Calculated properties

compound, symmetry, case, theory, longest center-to-vertex distance in the Nb coordination polyhedron [Å], ε_⊥ (normal to the (001) plane) [%]
Nb2TaSiGe5, C2, -1.2% biaxial strain in the (001) plane, DFT (r2SCAN), 2.859, 0.414